crystal, space group, system, method, work function [eV]
PtGa, P213, "(210) surface, ending in PtGa over PtGa and PtGa", r²SCAN, 4.85